According to optPBE-vdW, zirconium-site molybdenum in Al₄Zr₂C₅ in R3̄m (1 in 6) (remark: doubtful: it includes the strain energy of another functional's geometry) has a ΔE_sub of 2.2 eV.